Simulation summary

Li<sub>3</sub>Sc<sub>3</sub>Ag<sub>3</sub>AlGa<sub>2</sub> [Imm2]; hybrid DFT (HSE06); energy of mixing from LiScAgAl and LiScAgGa in the F-43m structure 0.156 meV/atom